Simulation summary

Compound	Space group	Case	Method	Result	observed
MoPt7	P-6m2	-	r2SCAN	density 19.82 g/cm³; mean distance to the nearest neighbour 2.745 Å; lattice constant a 5.531 Å; lattice constant c 4.621 Å; mean distance from the Pt site to its 12 nearest neighbours 2.788 Å	-
ZrAl2	#180	-	r2SCAN	density 4.159 g/cm³; mean distance to the nearest neighbour 2.851 Å; lattice constant a 5.214 Å; lattice constant c 7.385 Å; mean distance from the Al site to its 14 nearest neighbours 3.149 Å	ZrAl2 (C14, MgZn2 type Laves phase, P63/mmc): density = 4.56 g/cm³ (calculated from X-ray cell)
Cd4SnSe2Te3	R3m	-	r2SCAN	density 6.889 g/cm³; mean distance to the nearest neighbour 2.955 Å; lattice constant a 4.225 Å; lattice constant c 51.87 Å; mean distance from the Cd site to its 6 nearest neighbours 2.967 Å	-
Cd2HgZnSe4	#6	-	r2SCAN	density 6.101 g/cm³; mean distance to the nearest neighbour 2.563 Å; lattice constant a 6.986 Å; lattice constant b 4.252 Å; lattice constant c 7.393 Å; β of the conventional cell 90.00 °	-
BeZn3SSe3	#8	-	r2SCAN	density 4.802 g/cm³; mean distance to the nearest neighbour 2.296 Å; lattice constant a 12.83 Å; lattice constant b 3.869 Å; lattice constant c 6.700 Å; β of the conventional cell 99.63 °	-
AuTePSe	#160	-	r2SCAN	density 6.724 g/cm³; mean distance to the nearest neighbour 2.546 Å; lattice constant a 4.475 Å; lattice constant c 18.56 Å; mean distance from the Au site to its 4 nearest neighbours 2.667 Å	-
AlGa3P2As2	#8	-	r2SCAN	density 4.323 g/cm³; mean distance to the nearest neighbour 2.386 Å; lattice constant a 13.05 Å; lattice constant b 3.933 Å; lattice constant c 6.810 Å; β of the conventional cell 100.0 °	-
Cu2B2SSe3	#1	-	HSE06	density 5.349 g/cm³; mean distance to the nearest neighbour 2.090 Å; lattice constant a 5.988 Å; lattice constant b 5.989 Å; lattice constant c 7.432 Å	-
SrB2Te4	#97	-	PBEsol	density 5.381 g/cm³; mean distance to the nearest neighbour 2.442 Å; lattice constant a 7.961 Å; lattice constant c 6.033 Å; mean distance from the Sr site to its 8 nearest neighbours 3.376 Å	-
CS2	#62	-	r2SCAN+D3(BJ)	density 1.623 g/cm³; mean distance to the nearest neighbour 1.552 Å; lattice constant b 6.523 Å; lattice constant c 5.685 Å; mean distance from the S site to its first shell of neighbours 1.552 Å	CS2 (Cmce): density = 1.554 g/cm³
PdZn8	#139	-	r2SCAN	density 8.322 g/cm³; mean distance to the nearest neighbour 2.681 Å; lattice constant a 8.165 Å; lattice constant c 3.768 Å; mean distance from the Zn site to its 12 nearest neighbours 2.702 Å	-
PdCu4Ag	F-43m	-	r2SCAN	density 9.886 g/cm³; mean distance to the nearest neighbour 2.542 Å; lattice constant a 6.802 Å; mean distance from the Ag site to its 16 nearest neighbours 2.852 Å	-
Mg2ZrCu	#63	-	r2SCAN	density 4.426 g/cm³; mean distance to the nearest neighbour 2.674 Å; lattice constant a 3.441 Å; lattice constant b 10.52 Å; lattice constant c 8.430 Å; shortest distance from Cu to another atom 2.665 Å	-
Kr	#229	-	HSE06+D3	density 2.512 g/cm³; mean distance to the nearest neighbour 4.159 Å; lattice constant a 4.803 Å; shortest distance from Kr to another atom 4.159 Å	Kr (solid, Fm-3m): density = 2.82 g/cm³ (116 K, at the melting point)
ScGaN2	#164	-	r2SCAN	density 5.666 g/cm³; mean distance to the nearest neighbour 2.179 Å; lattice constant a 3.101 Å; lattice constant c 15.06 Å; mean distance from the Sc site to its 6 nearest neighbours 2.219 Å	-
Lu3Zn4Si2	#189	-	r2SCAN	density 8.811 g/cm³; mean distance to the nearest neighbour 2.662 Å; lattice constant a 6.613 Å; lattice constant c 4.193 Å; mean distance from the Lu site to its 15 nearest neighbours 3.129 Å	-
WNbRe2Te8	#44	-	r2SCAN+rVV10	density 8.860 g/cm³; mean distance to the nearest neighbour 2.717 Å; lattice constant a 3.654 Å; lattice constant b 27.25 Å; lattice constant c 6.285 Å; mean distance from the Nb site to its 6 nearest neighbours 2.784 Å	-
CaSiH6	#148	-	HSE06	density 1.622 g/cm³; mean distance to the nearest neighbour 1.666 Å; lattice constant a 4.562 Å; lattice constant c 12.64 Å; mean distance from the H site to its first shell of neighbours 1.585 Å	-
PdRh3Ni4As2P2	#38	-	r2SCAN	density 9.401 g/cm³; mean distance to the nearest neighbour 2.286 Å	-
Y2Pt4PbGa	#162	-	r2SCAN	density 12.90 g/cm³; mean distance to the nearest neighbour 2.715 Å; lattice constant a 7.812 Å; lattice constant c 9.027 Å	-
Ba5Sr3Ca2Zn2	#107	I4mm atomic arrangement with 53% mixed pairs	r2SCAN	density 3.325 g/cm³; mean distance to the nearest neighbour 3.780 Å; lattice constant a 5.829 Å; lattice constant c 34.10 Å	-
Y3O2	#166	-	r2SCAN	density 5.518 g/cm³; mean distance to the nearest neighbour 2.441 Å; lattice constant a 3.496 Å; lattice constant c 25.47 Å; mean distance from the O site to its 6 nearest neighbours 2.464 Å	-
Ti2MnRh2AuGa2	#115	-	r2SCAN	density 10.14 g/cm³; mean distance to the nearest neighbour 2.607 Å; lattice constant a 4.221 Å; lattice constant c 6.366 Å; mean distance from the Au site to its 14 nearest neighbours 2.858 Å	-
Mo2SSeTe2	P3m1	-	r2SCAN+D3(BJ)	density 6.981 g/cm³; mean distance to the nearest neighbour 2.558 Å; lattice constant a 3.382 Å; lattice constant c 13.41 Å; mean distance from the Mo site to its 6 nearest neighbours 2.595 Å	-
InScN2	#164	-	PBEsol	density 5.597 g/cm³; mean distance to the nearest neighbour 2.151 Å; lattice constant a 3.725 Å; lattice constant c 9.272 Å; mean distance from the Sc site to its 5 nearest neighbours 2.189 Å	-
ZrNi7	P-6m2	-	r2SCAN	density 8.912 g/cm³; mean distance to the nearest neighbour 2.473 Å; lattice constant a 5.114 Å; lattice constant c 4.130 Å; mean distance from the Zr site to its 12 nearest neighbours 2.578 Å	-
TaWS2Se2	#164	-	r2SCAN+D3(BJ)	density 8.149 g/cm³; mean distance to the nearest neighbour 2.477 Å; lattice constant a 3.308 Å; lattice constant c 25.24 Å; mean distance from the Ta site to its 6 nearest neighbours 2.511 Å	-
Ir4HgGa3	P4/mmm	-	r2SCAN	density 16.52 g/cm³; mean distance to the nearest neighbour 2.641 Å; lattice constant a 4.209 Å; lattice constant c 6.688 Å; mean distance from the Hg site to its 8 nearest neighbours 2.789 Å	-
Zn5Te2SSe2	#1	P1 atomic arrangement with 39% mixed pairs	r2SCAN	density 5.294 g/cm³; mean distance to the nearest neighbour 2.438 Å; lattice constant a 7.081 Å; lattice constant b 7.090 Å; lattice constant c 10.82 Å	-
Lu3InC	#221	(110) biaxial strain, ε = +1.6%	r2SCAN	density 9.745 g/cm³; mean distance to the nearest neighbour 2.591 Å; shortest distance from Lu to its first shell of neighbours 2.395 Å; longest distance from Lu to its first shell of neighbours 2.421 Å; strain normal to the (110) plane -0.636 %	-
NbPSe	#129	-	PBEsol	density 6.380 g/cm³; mean distance to the nearest neighbour 2.553 Å; lattice constant a 3.399 Å; lattice constant c 9.140 Å; mean distance from the Nb site to its 9 nearest neighbours 2.713 Å	-
Au7Ag	Fm-3m	-	r2SCAN	density 17.64 g/cm³; mean distance to the nearest neighbour 2.914 Å; lattice constant a 8.241 Å; mean distance from the Au site to its 12 nearest neighbours 2.914 Å	-